DFT (r2SCAN) gives Ru (hcp) sigma-7 (21-30)[0001] symmetric tilt boundary containing C (segregation site: most compressed Ru, boundary area per solute atom = 0.61 nm²) (remark: this method missed its lab check; the solute relaxes over 1 Å off that site) an E_seg relative to an interstitial site in bulk Ru (negative if bound) of -0.43 eV.